Compound & Space group & Case & Method & Result \\
\hline
BaRh$_3$Pb$_2$ & P6/mmm & - & PET-OMAD-S (machine-learned potential) & C$_{44}$ 57.28 GPa; Poisson's ratio (Hill) 0.285; isotropic aggregate V$_P$ 3.923 km/s; isotropic aggregate V$_S$ 2.151 km/s; θ$_D$ from the mean sound velocity 255.7 K \\
Mg$_4$Pt$_3$Cd & P4/mmm & - & PET-OMat-S (machine-learned potential) & C$_{44}$ 61.77 GPa; Poisson's ratio (Hill) 0.330; isotropic aggregate V$_P$ 3.870 km/s; isotropic aggregate V$_S$ 1.948 km/s; θ$_D$ from the mean sound velocity 253.0 K \\
Mg$_2$Ti$_4$CN & P-3m1 & - & PET-OMAD-S (machine-learned potential) & C$_{44}$ 39.15 GPa; Poisson's ratio (Hill) 0.240; isotropic aggregate V$_P$ 6.761 km/s; isotropic aggregate V$_S$ 3.952 km/s; θ$_D$ from the mean sound velocity 533.8 K \\
EuMnAlIn2 & P4/mmm & - & PET-OMat-S (machine-learned potential) & C$_{44}$ 14.61 GPa; Poisson's ratio (Hill) 0.282; isotropic aggregate V$_P$ 3.865 km/s; isotropic aggregate V$_S$ 2.128 km/s; θ$_D$ from the mean sound velocity 245.4 K \\
La$_3$ScPt$_4$ & P4/mmm & - & SevenNet-0 (machine-learned potential) & C$_{44}$ 11.40 GPa; Poisson's ratio (Hill) 0.427; isotropic aggregate V$_P$ 3.238 km/s; isotropic aggregate V$_S$ 1.159 km/s; θ$_D$ from the mean sound velocity 137.9 K \\
Ti$_6$Y$_2$N & P-3m1 & - & PBEsol & C$_{44}$ 46.73 GPa; Poisson's ratio (Hill) 0.327; isotropic aggregate V$_P$ 5.098 km/s; isotropic aggregate V$_S$ 2.585 km/s; θ$_D$ from the mean sound velocity 328.0 K \\
Lu$_3$As$_2$Se & P-3m1 & - & SevenNet-l3i5 (machine-learned potential) & C$_{44}$ 52.59 GPa; Poisson's ratio (Hill) 0.275; isotropic aggregate V$_P$ 3.822 km/s; isotropic aggregate V$_S$ 2.130 km/s; θ$_D$ from the mean sound velocity 247.7 K \\
NbZn2In & P4/mmm & on the lattice of NbZn2Al & PET-MAD-S 1.6 (machine-learned potential) & C$_{44}$ 112.9 GPa; Poisson's ratio (Hill) 0.286; isotropic aggregate V$_P$ 5.580 km/s; isotropic aggregate V$_S$ 3.054 km/s; θ$_D$ from the mean sound velocity 411.5 K \\
Sc$_4$RhCu$_2$Sn & R-3m & - & PET-OMat-S (machine-learned potential) & C$_{44}$ 36.44 GPa; Poisson's ratio (Hill) 0.330; isotropic aggregate V$_P$ 4.774 km/s; isotropic aggregate V$_S$ 2.405 km/s; θ$_D$ from the mean sound velocity 303.3 K \\
GeSi$_4$C$_5$ & P3m1 & at the lattice parameters of SnSi$_4$C$_5$ & PET-MAD-S 1.6 (machine-learned potential) & C$_{44}$ 139.4 GPa; Poisson's ratio (Hill) 0.124; isotropic aggregate V$_P$ 10.23 km/s; isotropic aggregate V$_S$ 6.700 km/s; θ$_D$ from the mean sound velocity 968.7 K \\
CsZnP & P-6m2 & - & PET-MAD-S 1.6 (machine-learned potential) & C$_{44}$ 16.88 GPa; Poisson's ratio (Hill) 0.211; isotropic aggregate V$_P$ 4.038 km/s; isotropic aggregate V$_S$ 2.443 km/s; θ$_D$ from the mean sound velocity 264.7 K \\
CGe$_{11}$Si$_2$ & R3m & - & PET-OMat-S (machine-learned potential) & C$_{44}$ 41.90 GPa; Poisson's ratio (Hill) 0.219; hardness (Vickers, empirical estimate) 6.845 GPa; isotropic aggregate V$_P$ 5.150 km/s; isotropic aggregate V$_S$ 3.089 km/s; θ$_D$ from the mean sound velocity 365.1 K \\
Cd$_2$HgS$_2$Te & I-4m2 & - & PET-OMat-S (machine-learned potential) & C$_{44}$ 18.83 GPa; Poisson's ratio (Hill) 0.352; isotropic aggregate V$_P$ 3.348 km/s; isotropic aggregate V$_S$ 1.599 km/s; θ$_D$ from the mean sound velocity 173.1 K \\
RbAlAsH & P6$_3$mc & at the lattice parameters of RbAlPH & PET-OMAD-S (machine-learned potential) & C$_{44}$ 27.24 GPa; Poisson's ratio (Hill) 0.271; isotropic aggregate V$_P$ 4.702 km/s; isotropic aggregate V$_S$ 2.634 km/s; θ$_D$ from the mean sound velocity 315.1 K \\
Mg3VNi4 & R-3m & - & SevenNet-0 (machine-learned potential) & C$_{44}$ 15.04 GPa; Poisson's ratio (Hill) 0.415; isotropic aggregate V$_P$ 5.068 km/s; isotropic aggregate V$_S$ 1.928 km/s; θ$_D$ from the mean sound velocity 273.9 K \\
InAl$_4$N$_2$As$_3$ & I-4m2 & - & PET-MAD-S 1.6 (machine-learned potential) & C$_{44}$ 57.35 GPa; Poisson's ratio (Hill) 0.287; hardness (Vickers, empirical estimate) 7.094 GPa; isotropic aggregate V$_P$ 5.952 km/s; isotropic aggregate V$_S$ 3.253 km/s; θ$_D$ from the mean sound velocity 413.8 K \\